Calculated properties

According to DFT-LDA, MoCr in Pm-3m, #221 (remark: doubtful: it includes the strain energy of another functional's geometry) has an energy of mixing from Cr and Mo in the Im-3m structure of 59.42 meV/atom.
At the HSE06 hybrid DFT level, zirconium-site indium in ordered Hf<sub>0.5</sub>Zr<sub>0.5</sub>S<sub>2</sub> in P2<sub>1</sub>/m, #11 (1 of 4 replaced) (remark: doubtful) shows a net spin moment of the cell of 0.000 μB and a largest spin moment on one atom of 0.000 μB.
According to HSE06@PBE, a (10-10)-oriented 2H-SiC surface (H-terminated 16.1 Å slab) has an ionization energy of 5.51 eV.
According to DFT (PBEsol), a (100)-oriented NiPdGe<sub>2</sub> surface in Pmn2<sub>1</sub>, #31 (7.0-Å-thick slab) has a surface energy of 1.48 J/m2.
At the DFT-LDA level, VSeS in P-6m2, #187 shows a density of states within about 0.4 eV of the Fermi level of 0.598 states/eV per atom, a spin polarisation near the Fermi level of -10.57 % and a largest spin moment on one atom of 0.823 μB.
According to SevenNet-0 (machine-learned potential), ZrHfS<sub>3</sub>O in Amm2, #38 has a volume of 19.8 Å³/atom.
At the r²SCAN+rVV10 level, the (11-20) surface of 6R-CaSi2 in R-3m (7.7 Å film) (remark: doubtful: it includes the strain energy of another functional's geometry) shows a surface energy of 1.12 J/m2.
At the DFT (PBE) level, AlCuNi in P3m1, #156 shows a density of states within about 0.2 eV of the Fermi level of 0.551 states/eV per atom, a mean Fermi velocity of 4.799 10⁵ m/s, a shear modulus (Hill average) of 51.87 GPa, a Young's modulus (Hill average) of 137.7 GPa, an elastic constant C11 of 203.1 GPa and an elastic constant C12 of 95.57 GPa.
According to DFT (PBE), a neutral aluminum monovacancy in Al<sub>2</sub>Ru<sub>4</sub>NbTi in R-3m, #166 (32-atom supercell, referenced to the pure elements) has a defect formation energy of 4.93 eV.
According to DFT (PBE), a (11-20)-oriented Ti<sub>2</sub>NP surface in R-3m, #166 (7.9-Å-thick slab) has a mean distance to the nearest neighbour of 2.156 Å, a distance between the film's outermost nuclei of 7.105 Å and a shortest distance between two atoms of 2.014 Å.
According to MACE-MPA-0 (machine-learned potential), Hf2TiZrO8 in P-42m (remark: doubtful: the cell and its end members may not have kept one structure) has an energy of mixing from Hf3ZrO8 and Ti3ZrO8 in the P-42m structure of -32.08 meV/atom.
According to DFT (PBE), W3Ge2Si4 in C2/m has a lowest optical phonon at the zone centre (negative if imaginary) of 143.1 cm⁻¹.
According to DFT-LDA, InVMnB<sub>2</sub> in C2/m, #12 has a net moment of 0.00 μB/atom.
According to SCAN, a neutral tin monovacancy in a sheet of Sn<sub>2</sub>ZrS<sub>6</sub> (27-atom supercell, referenced to the pure elements) (remark: doubtful: it includes the strain energy of another functional's geometry) has a defect formation energy of 3.31 eV.
At the optB88-vdW level, a neutral tellurium monovacancy in ZrSeTe in P3m1, #156 (27-atom host supercell) shows a density of states within about 0.4 eV of the Fermi level of 0.379 states/eV per atom.
According to DFT-LDA, a freestanding sheet of GeSb<sub>2</sub>SeTe<sub>3</sub> in R3m, #160 (thickness 1 layer) (remark: doubtful) has an electron affinity of 4.96 eV.
At the DFT (PBE) level, WMoSi4 in C2/m shows a volume of 13.6 Å³/atom.
According to MACE-MPA-0 (machine-learned potential), RuFe<sub>3</sub>Cr<sub>4</sub>N<sub>2</sub> in I4/mmm, #139 has a bulk modulus of 205 GPa.
At the DFT-LDA level, ordered NiGe<sub>0.25</sub>Si<sub>0.75</sub> in Amm2, #38 shows a density of states within about 0.4 eV of the Fermi level of 0.312 states/eV per atom.
At the HSE06 hybrid DFT level, Cd2TeSe in P-4m2 shows a theoretical band gap of 1.28 eV.
According to r2SCAN meta-GGA, a (110)-oriented Al<sub>2</sub>CuIr surface in Cmme, #67 (4.3-Å-thick slab) has a density of states within about 0.2 eV of the Fermi level of 0.541 states/eV per atom.
At the TPSS level, a (11-20)-oriented ordered AlP<sub>0.5</sub>As<sub>0.5</sub> surface in R3m, #160 (11.9-Å-thick slab) shows an ionization energy of 5.55 eV.
According to DFT-LDA, a (0001)-oriented α-quartz GeO<sub>2</sub> surface in P3<sub>2</sub>21, #154 (9.6-Å-thick slab) has an ionization energy of 8.58 eV.
According to PET-MAD-S 1.6 (machine-learned potential), AlN has an energy of formation of -1.65 eV/atom. In the lab, it shows a formation enthalpy of -1.65 eV/atom (hexagonal, 298.15 K).